Computed values

formula	system	method	remark	result
α-quartz SiO2(0001) with 9.7 geminal silanols per nm²	etch step (*O)2Si(OH)2 + HCl(g) → (*O)2SiCl(OH) + H2O(g) (HCl replacing OH), 1.44 nm² cell	r2SCAN+rVV10	the saddle may be that of another motion	interatomic Si-Cl distance in the activated complex (bond made by the reaction) 2.15 angstrom; interatomic O-H distance in the activated complex (bond made by the reaction) 0.97 angstrom; chlorine-hydrogen distance in the transition-state geometry, for the bond that breaks 2.43 angstrom; silicon-oxygen distance in the transition-state geometry, for the bond that breaks 2.11 angstrom; lower bound on the imaginary frequency of the transition state 55 cm-1
Si(111), with one H on each top Si atom	etch step (*Si)3Si• + CH3Cl(g) → (*Si)3SiCl + CH3(g) (the dangling bond taking Cl from CH3Cl), 1.15 nm² cell	r2SCAN+rVV10	-	Si-Cl distance at the transition state (a bond that the reaction forms) 2.45 Å; chlorine–carbon separation in the transition state for the bond that breaks 2.02 angstrom; lower bound on the imaginary frequency of the transition state 316 cm-1